DFT results

DFT (PBEsol) predicts that ordered Sr$_{0.5}$Ca$_{0.5}$F$_{2}$ (P4/mmm) has a fixed-lattice dE_g/dT near 300 K of -1.565 meV/K, an electronic part of the relative permittivity from the PBEsol functional of 2.30, a PBEsol static relative permittivity ε$_{r}$ of 8.2 and an average energy of the IR-active phonons calculated with PBEsol of 52 meV.
DFT (PBEsol) gives magnesium aluminium oxide spinel (Fd$\bar{3}$m) a fixed-lattice dE_g/dT near 300 K of -0.552 meV/K, an electronic part of the relative permittivity from the PBEsol functional of 3.10, a PBEsol static relative permittivity ε$_{r}$ of 7.9 and an average energy of the IR-active phonons calculated with PBEsol of 98 meV. Measurements on it find an electronic permittivity of 2.96 (square of refractive index) and a static permittivity of 8.6 (spinel).